Computed values

crystal  space group  theory  volume [Å³ per atom]
As3 Ga7 Sb4  Cm  PET-OMAD-S (machine-learned potential)  25.9